Relaxed structures from a DFT study of the gas-phase ligand exchange Rh(MeCp)(chd) + Al(CH3)3 → Rh(CH3)(chd) + Al(MeCp)(CH3)2; chd: 1,3-cyclohexadiene

They can include metastable forms and fragments. Learned potentials proposed many of the starting structures.

The reactants' complex (1 Al, 15 C, 24 H and 1 Rh atoms, singlet), relaxed in ωB97X-D3(BJ):
41
pbc="F F F"
Rh 0.27 -0.774 0.044
C -2.374 -1.165 1.989
H -2.708 -1.244 3.037
H -2.891 -0.307 1.535
H -2.69 -2.077 1.462
C -0.885 -0.99 1.922
C -0.185 0.264 1.998
H -0.663 1.228 2.157
C 1.222 0.002 1.984
H 2.016 0.738 2.081
C 1.39 -1.402 1.836
H 2.343 -1.927 1.781
C 0.09 -2.022 1.844
H -0.114 -3.091 1.789
C 1.104 -0.739 -1.889
H 2.029 -0.2 -2.095
C -0.168 -0.082 -1.903
H -0.268 0.971 -2.162
C -1.249 -0.879 -1.415
H -2.178 -0.339 -1.2
C -1.417 -2.329 -1.834
H -1.929 -2.376 -2.812
H -2.084 -2.828 -1.113
C -0.05 -3.031 -1.881
H -0.048 -3.922 -1.235
H 0.183 -3.387 -2.901
C 1.047 -2.086 -1.42
H 2.008 -2.559 -1.188
Al 0.572 2.32 0.014
C -1.336 2.652 -0.387
H -1.565 2.705 -1.465
H -2.008 1.893 0.048
H -1.632 3.623 0.049
C 1.973 2.416 -1.37
H 2.298 3.473 -1.404
H 1.698 2.136 -2.399
H 2.868 1.834 -1.088
C 1.225 3.195 1.663
H 1.139 4.281 1.463
H 0.672 3.011 2.598
H 2.295 3.011 1.864

An intermediate (1 Al, 15 C, 24 H and 1 Rh atoms, singlet), relaxed in ωB97X-D3(BJ):
41
pbc="F F F"
Rh 0.622 0.374 0.251
C -0.428 -0.239 -3.675
H 0.022 0.577 -4.265
H -1.161 -0.754 -4.314
H 0.376 -0.961 -3.448
C -1.072 0.28 -2.422
C -2.246 -0.176 -1.839
H -2.881 -0.972 -2.234
C -2.439 0.478 -0.574
H -3.394 0.555 -0.044
C -1.37 1.437 -0.436
H -1.372 2.265 0.273
C -0.514 1.286 -1.56
H 0.284 1.975 -1.847
C 1.527 0.375 2.14
H 1.026 -0.14 2.961
C 1.153 1.719 1.777
H 0.355 2.233 2.317
C 1.7 2.213 0.577
H 1.277 3.145 0.186
C 3.113 1.888 0.132
H 3.173 2.014 -0.96
H 3.807 2.631 0.564
C 3.523 0.455 0.531
H 3.811 -0.125 -0.36
H 4.41 0.465 1.188
C 2.398 -0.276 1.24
H 2.543 -1.352 1.382
Al -1.549 -0.975 0.748
C -2.574 -2.65 0.542
H -2.149 -3.454 1.17
H -3.612 -2.501 0.891
H -2.628 -3.04 -0.489
C -1.719 -0.357 2.623
H -1.174 -1.021 3.319
H -1.392 0.676 2.824
H -2.783 -0.424 2.915
C 0.238 -1.657 -0.35
H 1.112 -1.467 -1.006
H -0.535 -2.014 -1.048
H 0.522 -2.484 0.319
